Simulation summary

AlTa(100) surface (No. 141), film thickness 9.8 Å by r2SCAN meta-GGA => density of states within about 0.2 eV of the Fermi energy 0.678 states/eV per atom
MoTaN (No. 129), Nb_Ta center, 1 of 8 replaced by DFT-LDA (remark: doubtful: it includes the strain energy of another functional's geometry) => energy of substitution 0.11 eV
TaTlSe₃ (No. 62) by r2SCAN meta-GGA => cell volume per atom 26.7 Å³ per atom
GaBaLiP₂ (No. 12) by PET-OMat-S (machine-learned potential) => heat of formation -0.79 eV per atom